Calculated properties

CrB-type SrGe (001) surface, terminated by SrGe over SrGe
functional: DFT (r2SCAN)
displacement of surface strontium atoms away from the middle of the slab: 0.24 Å
displacement of surface germanium atoms away from the middle of the slab: -0.02 Å

CaTiF6 (100) surface [Fm-3m], terminated by F over CaTiF4
functional: DFT (r2SCAN)
displacement of surface fluorine atoms away from the middle of the slab: 0.02 Å

Cd2GeP4 (100) surface [Pnma], terminated by Cd2GeP2 over 2 P
functional: DFT (r2SCAN)
displacement of surface germanium atoms away from the middle of the slab: 0.32 Å
displacement of surface cadmium atoms away from the middle of the slab: -0.50 Å

Sr5As2OS (101) surface [P4/mmm], terminated by a half-occupied layer of Sr2O over Sr
functional: r2SCAN+rVV10
displacement of surface oxygen atoms away from the middle of the slab: -0.13 Å

NaAuO2 [Cmcm], (110) surface, ending in Na over 2 O
functional: DFT (r2SCAN)
displacement of surface sodium atoms away from the middle of the slab: -0.24 Å

Hf3Al4C6 (10-17) surface [R-3m], terminated by Al over C and C
functional: DFT (r2SCAN)
displacement of surface aluminum atoms away from the middle of the slab: -0.21 Å

InCr2Se4 [Fd-3m], (111) surface, ending in half a plane of Cr over In
functional: DFT (r2SCAN)
displacement of surface chromium atoms away from the middle of the slab: -0.59 Å

SnGeO3 (210) surface [P21/c], terminated by 2 O over Sn2Ge2
functional: r2SCAN+rVV10
displacement of surface oxygen atoms away from the middle of the slab: -0.09 Å

Sr5Sn2P6 (010) surface [Pbam], terminated by Sr over P
functional: r2SCAN+rVV10
displacement of surface strontium atoms away from the middle of the slab: -0.04 Å

YNiSn (101) surface [Pnma], terminated by Y over YNiSn
functional: DFT (r2SCAN)
displacement of surface yttrium atoms away from the middle of the slab: -0.15 Å

ZnTe (110) surface, terminated by ZnTe over ZnTe
functional: r2SCAN+rVV10
displacement of surface zinc atoms away from the middle of the slab: -0.55 Å
displacement of surface tellurium atoms away from the middle of the slab: 0.20 Å

YWN3 (100) surface [Ama2], terminated by YWN3 over YWN3
functional: DFT (r2SCAN)
displacement of surface yttrium atoms away from the middle of the slab: -0.14 Å
displacement of surface tungsten atoms away from the middle of the slab: -0.16 Å